Computed values

Task: estimate the DFT-r2SCAN result for triclinic La2Be3SiB4O14 [#1].
Answer: net spin moment 0.00 Bohr magnetons per atom

Task: estimate the r2SCAN+rVV10 result for trigonal In3As2Te [#164].
Answer: K_0 68 GPa

Task: estimate the DFT-r2SCAN result for monoclinic TiWP4 [#8].
Answer: density 6.55 g/cm3, decomposition energy (negative if stable) 25 meV per atom, E_coh 5.01 eV per atom and DOS at the Fermi level 0.05 per eV per atom

Task: estimate the DFT-r2SCAN result for SrMnSbO6 [P312].
Answer: density 4.89 g/cm3, decomposition energy (negative if stable) 113 meV per atom and E_coh 4.71 eV per atom

Q: What does DFT-r2SCAN give for NaBaTa2O5N [P4mm]?
A: The net spin moment is 0.00 Bohr magnetons per atom.

Task: estimate the r2SCAN+rVV10 result for monoclinic Cs2Te2S(001) surface [#9] (remark: may be polar).
Answer: surface formation energy 0.36 J/m2

Q: What does DFT-r2SCAN give for monoclinic ordered BaGa0.5Al1.5S4 [#6]?
A: The net spin moment is 0.00 Bohr magnetons per atom.

Task: estimate the r2SCAN+rVV10 result for cubic Ca2AlGeO6(211) surface [#225].
Answer: surface formation energy 1.61 J/m2

Q: What does DFT-r2SCAN give for tetragonal TiMoC2 [#141]?
A: The shear modulus is 207 GPa and the elastic modulus is 508 GPa.

Q: What does HSE06+D3 give for monoclinic BONH2 [#14]?
A: The calculated energy band gap is 5.99 eV.

Task: estimate the DFT-r2SCAN result for orthorhombic ZrPdSb [#62].
Answer: shear modulus 34 GPa and elastic modulus 95 GPa

Task: estimate the DFT-r2SCAN result for monoclinic Be2GeO4 [#7] (temperature: 300).
Answer: lattice contribution to the thermal conductivity at 300 K, maximized over direction (Boltzmann equation, r2SCAN functional) 60.26 W/m-K, average lattice thermal conductivity κ_L at 300 K without isotope scattering (Boltzmann transport equation, r2SCAN) 55.21 W/m-K, fractional four-phonon contribution to the inverse lifetime of heat-carrying phonons at 300 K from Boltzmann transport theory at the r2SCAN level 2.0 %, mean free path above which phonons carry half of the heat at 300 K (Boltzmann transport, r²SCAN) 267.2 nm, BTE-calculated LTC along the a axis at 300 K using r2SCAN 52.79 W/m-K and BTE-calculated b-direction phonon thermal conductivity κ_ph at 300 K in r2SCAN 42.76 W/m-K